When Tl2VO2F3 (space group Cm) is calculated with r2SCAN, of the electrons alone, at long wavelengths, the refractive index is 1.823 and the birefringence is 0.195.
When monoclinic Sr2Cu2HfS5 (space group C2/m, No. 12) is calculated with r2SCAN, of the electrons alone, at long wavelengths, the refractive index is 2.690 and the birefringence is 0.345.
When B2O3 (space group Fdd2) is calculated with r2SCAN, of the electrons alone, at long wavelengths, the refractive index is 1.563 and the birefringence is 0.185. In the lab, B2O3 (amorphous) shows a refractive index of 1.45 (glass). In the lab, B2O3 (hexagonal, P3121) shows a size of the birefringence of 0.033.
When LiMgF3 (space group Pnma) is calculated with r2SCAN, of the electrons alone, at long wavelengths, the refractive index is 1.404 and the birefringence is 0.001.
We ran LDA, of the electrons alone, at long wavelengths on orthorhombic La2MgO4 (space group Cmce, No. 64) and found that its refractive index is 2.207 and its birefringence is 0.116.
We ran r2SCAN, of the electrons alone on cubic spinel zinc thioaluminate and found that its refractive index is 2.410 and its birefringence is 0.000.
We ran r2SCAN, of the electrons alone, at long wavelengths on orthorhombic RbNaTa2O6 (space group Amm2, No. 38) and found that its refractive index is 2.178 and its birefringence is 0.043.
We ran r2SCAN, of the electrons alone, at long wavelengths on orthorhombic TbBS3 (space group Pna21, No. 33) and found that its refractive index is 2.499 and its birefringence is 0.078.
We ran r2SCAN, of the electrons alone, at long wavelengths on rhombohedral LiPaN2 (space group R-3m, No. 166) and found that its refractive index is 2.860 and its birefringence is 0.465.
We ran r2SCAN, of the electrons alone, at long wavelengths on marcasite-type osmium diphosphide and found that its refractive index is 4.020 and its birefringence is 0.463.
When monoclinic BiTaO4 (bismuth tantalate) (space group P2/c, No. 13) is calculated with r2SCAN, of the electrons alone, the refractive index is 2.394 and the birefringence is 0.205.
When tetragonal Na2CuTaS4 (space group I-42m, No. 121) is calculated with r2SCAN, of the electrons alone, at long wavelengths, the refractive index is 2.430 and the birefringence is 0.397.
When tetragonal BaSr2SiO5 (space group I4/mcm, No. 140) is calculated with r2SCAN, of the electrons alone, at long wavelengths, the refractive index is 1.835 and the birefringence is 0.016.
When hexagonal KTaSe2 (space group P63/mmc, No. 194) is calculated with r2SCAN, of the electrons alone, the refractive index is 3.271 and the birefringence is 1.169.
We ran r2SCAN, of the electrons alone on orthorhombic LiBi3O4Br2 (space group Amm2, No. 38) and found that its refractive index is 2.276 and its birefringence is 0.181.
When orthorhombic CsTaMoO6 (space group Ima2, No. 46) is calculated with r2SCAN, of the electrons alone, at long wavelengths, the refractive index is 2.155 and the birefringence is 0.141.
We ran r2SCAN, of the electrons alone on trigonal LiNbTeO6 (space group P312, No. 149) and found that its refractive index is 2.001 and its birefringence is 0.454.
When monoclinic SbSeI (antimony selenoiodide) (space group C2/m, No. 12) is calculated with r2SCAN, of the electrons alone, the refractive index is 2.859 and the birefringence is 1.083.
We ran r2SCAN, of the electrons alone, at long wavelengths on orthorhombic lanthanum indate and found that its refractive index is 2.120 and its birefringence is 0.034.
We ran r2SCAN, of the electrons alone, at long wavelengths on orthorhombic CaPb2Br6 (space group Immm, No. 71) and found that its refractive index is 2.126 and its birefringence is 0.005.
When orthorhombic Tl2Ni3S4 (space group Fmmm, No. 69) is calculated with r2SCAN, of the electrons alone, at long wavelengths, the refractive index is 3.239 and the birefringence is 0.405.
When tetragonal Sr(N3)2 (strontium azide) (space group I4/mcm, No. 140) is calculated with r2SCAN, of the electrons alone, at long wavelengths, the refractive index is 1.639 and the birefringence is 0.475.
When orthorhombic NiSiS (space group Pca21, No. 29) is calculated with r2SCAN, of the electrons alone, at long wavelengths, the refractive index is 4.378 and the birefringence is 0.063.
We ran r2SCAN, of the electrons alone, at long wavelengths on TiO2 (space group P2/m) and found that its refractive index is 2.565 and its birefringence is 0.340. In experiments on TiO2 (phase not stated), the refractive index is 2.6 (at 1060 nm, 298 K). In experiments on TiO2 (rutile, P42/mnm), the size of the birefringence is 0.29 (at 589 nm).
When hexagonal Sm3AgSnS7 (space group P63, No. 173) is calculated with r2SCAN, of the electrons alone, at long wavelengths, the refractive index is 2.670 and the birefringence is 0.006.
We ran r2SCAN, of the electrons alone, at long wavelengths on VB2PO8 (space group P-4) and found that its refractive index is 1.735 and its birefringence is 0.010.
When monoclinic Sr2PdTiO6 (space group C2/m, No. 12) is calculated with PBEsol, of the electrons alone, at long wavelengths, the refractive index is 2.955 and the birefringence is 0.046.
We ran r2SCAN, of the electrons alone, at long wavelengths on cubic ordered Ba0.75Ca0.25F2 (space group Pm-3m, No. 221) and found that its refractive index is 1.506 and its birefringence is 0.000.
We ran r2SCAN, of the electrons alone, at long wavelengths on rhombohedral LiNO3 (lithium nitrate) (space group R-3c, No. 167) and found that its refractive index is 1.600 and its birefringence is 0.265. Experimentally, LiNO3 (R-3c) has a refractive index of 1.435 (at 589 nm, along c).
When rhombohedral ScInF6 (space group R-3, No. 148) is calculated with r2SCAN, of the electrons alone, at long wavelengths, the refractive index is 1.468 and the birefringence is 0.009.
When SmVO4 (space group I41/amd) is calculated with r2SCAN, of the electrons alone, at long wavelengths, the refractive index is 1.987 and the birefringence is 0.199.
When CaMg2AsN (space group P4/mmm) is calculated with r2SCAN, of the electrons alone, at long wavelengths, the refractive index is 3.242 and the birefringence is 0.438.